Simulation summary

At the HSE06 level, wurtzite Al0.67Sc0.33N carrying Mg on the cation sublattice at 4.17% site occupancy and O on the anion sublattice at 4.17% site occupancy (cell and ions relaxed to zero stress, single Al30Sc16Mg2N46O2 SQS cell) (remark: the same calculation in r2SCAN+rVV10 missed its lab check) shows a high-frequency relative permittivity ε_∞ perpendicular to c of 4.67 and an out-of-plane optical dielectric constant (parallel to c) of 4.90.